Computed values

cleavage of the Hf–O bond of the hafnium silicate cluster model Hf(OH)3-OSi(OH)3 by HF2⁻ in water, explicit solvation by 3 further H2O, 1 mol dm⁻³ etchant, mechanism in which the metal first coordinates the new ligand | PBE0-D3(BJ)/SMD//B3LYP-D4 (remark: this method missed its lab check; includes the metal's uptake of water; the metal may hold too few waters; forms with a further bridge, which can be much lower, were left out) | Gibbs energy of the second transition state relative to the separated reactants (Hf-F forms, 25 °C) -44.2 kJ/mol
the aqueous oxidation of the Si-Si bond of SiHF2-SiH3 (a cluster model of silicon) by ClO⁻, 3 further explicit waters, etchant at 1 mol/L, multistep oxidation | DLPNO-CCSD(T)/CBS//B3LYP-D4 plus ωB97M-V/SMD solvation (remark: this method missed its lab check; no saddle was found, so a constrained structure stands in for it) | Gibbs energy of the second transition state relative to the separated reactants (Si-O forms and Si-O breaks, 25 °C) 41.2 kJ/mol
the aqueous cleavage of the Si-H bond of SiH(SiH3)2-H (a cluster model of silicon) by F⁻, no further explicit waters, etchant at 1 mol/L, associative path | r2SCAN-D4/SMD//B3LYP-D4 (remark: this method missed its lab check; no saddle was found, so a constrained structure stands in for it; in ωB97M-V/SMD it lies below a neighboring minimum, so is no barrier from that side; with so few waters the separated reactants lie too high, so the etchant seems too reactive) | Gibbs energy of the second transition state relative to the separated reactants (Si-H breaks, 25 °C) 58.6 kJ/mol
Si-Ge bond oxidation by H2O2 + F⁻ (aqueous, SiGe cluster model SiH(OH)2-GeH3), 3 additional explicit water molecules, 1 M preassociated etchant, stepwise oxidation | LC-ωPBE-D3(BJ)/SMD//B3LYP-D4 (remark: this method missed its lab check; in ωB97M-V/SMD it lies below a neighboring minimum, so is no barrier from that side) | Gibbs energy of the second transition state relative to the separated reactants (Si-Ge breaks, 25 °C) 39.7 kJ/mol
Sn-O scission by HCl(aq) in Sn(CH3)2(OH)-OSn(OH)2CH3 (Sn-oxo resist cluster model), extra explicit H2O: 3, etchant: 1 mol/L, preassociated, pathway: metal binds incoming ligand first | PBE0-D3(BJ)/SMD//B3LYP-D4 (remark: this method missed its lab check; no saddle was found, so a constrained structure stands in for it; includes the metal's uptake of water; the metal may hold too few waters; forms with a further bridge, which can be much lower, were left out) | Gibbs energy of the second transition state relative to the separated reactants (Sn-O breaks, 25 °C) -29.4 kJ/mol
aqueous cleavage of the Si-As bond of SiH2(OH)-AsH2 (a cluster model of arsenic-doped silicon) by HF2⁻ with NH4⁺, 3 more waters included explicitly, 1 mol dm⁻³ etchant with its components already associated, proceeds associatively | r2SCAN-D4/SMD//B3LYP-D4 (remark: this method missed its lab check; in ωB97M-V/SMD it lies below a neighboring minimum, so is no barrier from that side) | Gibbs energy of the second transition state relative to the separated reactants (Si-As breaks and H transfer, 25 °C) 30.7 kJ/mol
the aqueous cleavage of the Si-N bond of Si(OH)F2-NHSiH3 (a cluster model of silicon nitride) by HF with HCl, 3 further explicit waters, etchant at 1 mol/L, its parts already together, associative path | LC-ωPBE-D3(BJ)/SMD//B3LYP-D4 (remark: this method missed its lab check; no saddle was found, so a constrained structure stands in for it) | Gibbs energy of the second transition state relative to the separated reactants (Si-N breaks, 25 °C) 0.1 kJ/mol
F⁻-induced Si–O bond scission in the SiO2 model cluster Si(OSiH3)2F-OSiH3 in water, 3 extra explicit H2O, [etchant] = 1 M, associative pathway | r2SCAN-D4/SMD//B3LYP-D4 (remark: this method missed its lab check; no saddle was found, so a constrained structure stands in for it) | Gibbs energy of the second transition state relative to the separated reactants (Si-O breaks, 25 °C) 64.2 kJ/mol